DFT results

Within HSE06, Lu2 N1 O6 P1 Si1 in #8 is found to have a magnetic moment of 0.0 Bohr magnetons per atom.

As2 O11 Si4 in #1 was studied in r²SCAN, where its magnetic moment equals 0.0 Bohr magnetons per atom.

Within r²SCAN, K1 Lu1 Mg6 S4 Se4 in #164 is found to have a magnetic moment of 0.0 Bohr magnetons per atom.

Within r²SCAN, C3 Ga1 La1 in #191 is found to have a magnetic moment of 0.0 Bohr magnetons per atom.